DFT results

Q: What does r²SCAN give for the Si adatom on Ru/Si-terminated CsCl-type RuSi(110) (ideal cut) (remark: not checked against measurements)?
A: The ν0 across [001] from the Vineyard formula is 3.1 THz and the imaginary frequency of the transition state across [001] (absolute value) is 2.6 THz.